{"formula": "rutile TiO₂ codoped with 1 Sr_Ti and 2 Ta_Ti per 8 f.u.", "case": "space group Cm, lowest-energy configuration sampled, fully relaxed at zero pressure, a ≤ b in the parent rutile frame", "xc": "DFT-PBEsol", "remark": "the same calculation in r2SCAN+rVV10 missed its lab check; the cell is polar, so this may be a frozen ferroelectric's response; undoped rutile TiO2 comes out much too soft", "soft-mode frequency along the a axis [cm-1]": 200, "soft-mode frequency (E ∥ b) [cm-1]": 200, "soft-mode frequency (E ∥ c) [cm-1]": 112, "soft-mode share of the a-axis lattice permittivity": 0.28, "fractional soft-mode contribution to ε_ion along b": 0.28, "c-axis soft-mode contribution normalized to the c-axis ionic dielectric constant": 0.28}
{"formula": "Ge-doped rutile TiO₂ (1 Ge replacing Ti in 8 formula units)", "case": "(110) epilayer with +2% strain along both in-plane directions, space group C2/m, axes as in undistorted rutile, ordered a ≤ b", "xc": "r2SCAN+rVV10", "remark": "this method missed its lab check; functionals disagree on whether it's polar; for one orientation of the dopants; the soft mode is very sensitive to the pseudopotentials; r2SCAN+rVV10 missed a lab check of how strain shifts anatase's soft mode; undoped rutile TiO2 comes out much too soft", "soft-mode frequency along the a axis [cm-1]": 25, "soft-mode frequency (E ∥ b) [cm-1]": 25, "soft-mode frequency (E ∥ c) [cm-1]": 25, "soft-mode share of the a-axis lattice permittivity": 0.56, "fractional soft-mode contribution to ε_ion along b": 0.56, "c-axis soft-mode contribution normalized to the c-axis ionic dielectric constant": 0.72}
{"formula": "rutile TiO2 with 1 Al for Ti and 1 Sb for Ti in 8 formula units", "case": "lowest arrangement found, stress-free, space group Cm, the ideal rutile cell's axes a ≤ b", "xc": "DFT-PBEsol", "remark": "the same calculation in r2SCAN+rVV10 missed its lab check; functionals disagree on whether it's polar; the cell is polar, so this may be a frozen ferroelectric's response; undoped rutile TiO2 comes out much too soft", "soft-mode frequency along the a axis [cm-1]": 33, "soft-mode frequency (E ∥ b) [cm-1]": 33, "soft-mode frequency (E ∥ c) [cm-1]": 33, "soft-mode share of the a-axis lattice permittivity": 0.33, "fractional soft-mode contribution to ε_ion along b": 0.33, "c-axis soft-mode contribution normalized to the c-axis ionic dielectric constant": 0.15}
{"formula": "perovskite (BaTiO₃)_8 cell with Mg occupying 1 and Ta occupying 2 of the Ti positions", "case": "minimum-energy configuration among those sampled, fully optimized, Cm symmetry, a ≤ b ≤ c in pseudocubic notation", "xc": "DFT-PBEsol", "remark": "the same calculation in r2SCAN+rVV10 missed its lab check; the cell is polar, so this may be a frozen ferroelectric's response", "soft-mode frequency along the a axis [cm-1]": 111, "soft-mode frequency (E ∥ b) [cm-1]": 86, "soft-mode frequency (E ∥ c) [cm-1]": 86, "soft-mode share of the a-axis lattice permittivity": 0.45, "fractional soft-mode contribution to ε_ion along b": 0.14, "c-axis soft-mode contribution normalized to the c-axis ionic dielectric constant": 0.14}